G0W0@ωB97X-D3(BJ)//ωB97X-D3(BJ) predicts that gaseous GeF4(py) (name: tetrafluoro(pyridine)germanium) has a binding energy of occupied level 1 (counted from the highest, with levels of like energy grouped) of 10.9 eV, a binding energy of occupied level 2 (counted from the highest, with levels of like energy grouped) of 11.8 eV, a binding energy of occupied level 3 (counted from the highest, with levels of like energy grouped) of 12.5 eV, a binding energy of occupied level 4 (counted from the highest, with levels of like energy grouped) of 13.7 eV, a binding energy of occupied level 5 (counted from the highest, with levels of like energy grouped) of 14.2 eV and a binding energy of occupied level 6 (counted from the highest, with levels of like energy grouped) of 14.4 eV.
harmonic transition-state theory on rev-vdW-DF2 predicts that the reaction H2* → 2 H* on Ir(211) precovered with 1.8 CH2CHCH2 per nm² (1.09 nm² cell) (remark: this method missed its lab check on clean surfaces' barriers; the saddle is mainly another motion than the bond's breaking) has a log10 of the backward rate constant in s⁻¹ (300 °C, per site at unit coverages) of -0.2 and a log10 of the reaction probability per collision from the gas (300 °C, if the layer doesn't block it) of -2.1.
r²SCAN + transition-state theory predicts that interstitial Cl in a non-crystalline In-Ga-Zn mixed oxide (In:Ga:Zn = 2:3:1 by moles of metal) (site mean) (remark: a learned potential made the glass; not checked against measurements; a lower hop is often missed; one hop doesn't show how mobile it is) has a log10 of the lowest-barrier hop's rate per second (charge -1, Cl moves to another place, at 100 °C) of -2.7, a log10 of the lowest-barrier hop's rate per second (charge -1, Cl moves to another place, at 250 °C) of 1.8 and a log10 of the lowest-barrier hop's rate per second (charge -1, Cl moves to another place, at 400 °C) of 4.2.
HSE06 at r²SCAN's lattice predicts that O-site N next to Si-site P (N_O–P_Si) in hafnium(IV) silicate (I41/amd, #141) (charge +1, Cs symmetry, local vibrational mode: the only one) (remark: its lab check passed, but had no case like this; may lie within the host's longitudinal optical band) has a harmonic wavenumber of 1145 cm-1.
rev-vdW-DF2 gives the band of the bend of NH bonded to two Si (the higher in wavenumber of 2 such; 3 modes per cell) at the reacting site after the step N-H* + SiHCl3 → N-SiHCl2* + HCl on β-Si3N4(0001) with 6.0 NH2 and 6.0 NH per nm² (1.5 nm² cell) (remark: such values missed their lab check in r2SCAN+rVV10; the product may have lower forms) a harmonic wavenumber (intensity-weighted mean) of 1173 cm-1.
DD-r²SCAN gives Si-site Mg next to antisite Si on the C sublattice (Mg_Si–Si_C) in 4H-carborundum (Si on h and C on k, m = 2 μB at charge +2, m = 1 μB at charge +1, q = +2 in a metastable configuration) (remark: it has rearranged away from the named sites; one charge is never the lowest (negative U); such barriers missed their lab check, and real ones can be far lower) a Marcus capture barrier (electron capture at charge +2) of 1.30 eV, a classical capture barrier from the configuration-coordinate curves (hole capture at charge +1) of 0.09 eV and a Marcus capture barrier (hole capture at charge +1) of 0.02 eV.
r²SCAN+rVV10 gives an interstitial Mn atom (Mn_i) in wurtzite cadmium monosulfide a distance from the Mn atom to its nearest neighbour, S (charge +2) of 2.45 Å and a distance from the Mn atom to its nearest neighbour, S (charge +1) of 2.35 Å.
HSE06 on r²SCAN geometries predicts that an In atom (bonded to 5 O; 3.52 Å from the defect) at interstitial H (charge +1; as a hydroxyl; nearest metals In at 2.5 Å, In at 2.5 Å, In at 2.6 Å, In at 3.1 Å and Ga at 3.3 Å) in a-In–Ga–Zn–O with cation ratio In:Ga:Zn = 3:2:1 (remark: such values missed their lab check, which had only other elements; a learned potential made the glass) has a quadrupole coupling C_Q of ¹¹⁵In of -309 MHz.